DFT results

GaN, Al–Mg complex (Al_Ga–Mg_Ga), charge 0, spin 1/2, about C1 symmetry, nucleus: Ga with 4 N at 1.90 to 1.96 Å, 1.9 Å from the atom with the most spin by PBEsol on HSE06 geometries (remark: may not be the lowest state of this charge; not fully relaxed; the cell is far too small for this state; not a gapped ground state in this method) => quadrupole coupling eQVzz/h of ⁶⁹Ga -12.1 MHz, net spin on the atom (in its Voronoi cell) 0.000 electrons
β-Ga2O3 (space group C2/m), C on O's site next to Si on Ga's site, charge 0, spin 1/2, on the Ga site with 4 O at a mean 1.84 Å and the O site with 3 Ga at a mean 1.87 Å, about C1 symmetry, nucleus: Ga with 1 C at 1.94 Å and 5 O at 1.98 to 2.20 Å, 1.94 Å from the atom with the most spin by r²SCAN on HSE06 geometries => quadrupole coupling eQVzz/h of ⁶⁹Ga -51.1 MHz, net spin on the atom (in its Voronoi cell) -0.001 electrons